Simulation summary

At the r2SCAN+rVV10 level, the (100) surface of YAuPb (space group F-43m) shows a surface energy per unit area of 1.28 J m⁻².

According to r2SCAN+rVV10, Cd5O2(OH)6(10-11) (space group R-3m, rhombohedral) has a surface energy per unit area of 0.83 J m⁻².

At the r²SCAN level, the (001) surface of CaSmSi2 (space group Pmmn) shows a surface energy per unit area of 0.57 J m⁻².

According to r²SCAN, La2Ir3Ga(01-12) (space group R-3m, rhombohedral) has a surface energy per unit area of 1.25 J m⁻².

At the GGA-PBE level, AgCd3Te4(210) (space group P-43m, cubic) shows a surface energy per unit area of 0.21 J m⁻².

At the r²SCAN level, LiBeN(103) (space group P4/nmm, tetragonal) shows a surface energy per unit area of 1.17 J m⁻².

At the r2SCAN+rVV10 level, CsHf2P3(0001) (space group P-3m1, trigonal) (alternative termination) shows a surface energy per unit area of 1.10 J m⁻².

According to r2SCAN+rVV10, ZrAsTe(011) (space group Immm, orthorhombic) has a surface energy per unit area of 0.53 J m⁻².

At the r2SCAN+rVV10 level, α-ZrNCl(001) (space group Pmmn, orthorhombic) shows a surface energy per unit area of 0.11 J m⁻².

According to r2SCAN+rVV10, Ba2Rh(110) (space group Fm-3m, cubic) has a surface energy per unit area of 0.61 J m⁻².

According to r2SCAN+rVV10, ThP2(102) (space group Pnma, orthorhombic) has a surface energy per unit area of 1.03 J m⁻².

According to r²SCAN, BaNiGe2(010) (space group Cmcm, orthorhombic) (NM calculation) has a surface energy per unit area of 0.73 J m⁻².